When a two-dimensional crystal of monoclinic NiMnCl2I2 (Cm) (thickness 1 layer) is calculated with LDA, the energy of cleavage is 0.18 J m-2.

When an As substitutional on Ge (site 7 of 11) in triclinic Ge11Si (P1) (1-in-22 replacement) is calculated with PET-MAD-S 1.6 (machine-learned potential), the energy of substitution is 0.41 eV.